First-principles data

| Compound | Case | Method | Remark | Result |
|---|---|---|---|---|
| CH3C(CH)NH2 on the mixed cobalt/silicon-terminated CoSi2 (110) surface | - | rev-vdW-DF2 | - | shortest bond from adsorbate C to surface Si 1.87 Å; shortest bond from adsorbate C to surface Co 2.04 Å; shortest bond from adsorbate N to surface Si 1.96 Å; longest C-C bond length within the adsorbate 1.50 Å; C-N bond length within the adsorbate 1.50 Å |
| CH3 adsorbed on Si-terminated NiSi2(111) precovered with 9.5 Cl per nm² | 1.15 nm² cell | rev-vdW-DF2 | the surface itself rearranges; the layer rearranges into a higher form than its reference, and a lower one may exist | shortest bond from adsorbate C to surface Si 1.89 Å; C-H bond length within the adsorbate 1.10 Å |
| CH2CH adsorbed on Si-terminated HfSi(210) (axes b < c < a) | - | rev-vdW-DF2 | - | shortest bond from adsorbate C to surface Si 1.90 Å; shortest bond from adsorbate C to surface Hf 2.34 Å; shortest bond from adsorbate H to surface Hf 2.18 Å; longest C-H bond length within the adsorbate 1.14 Å; C-C bond length within the adsorbate 1.45 Å |
| cyclo[CCHCHCHCH] adsorbed on Si-terminated IrSi(011) (axes b < a < c) precovered with 15.3 Si per nm² | supercell area of 1.57 nm² | rev-vdW-DF2 | the surface itself rearranges; an adsorbed state may be short-lived; the layer is metastable | shortest bond from adsorbate C to surface Si 1.86 Å; longest C-C bond length within the adsorbate 1.50 Å; longest C-H bond length within the adsorbate 1.10 Å |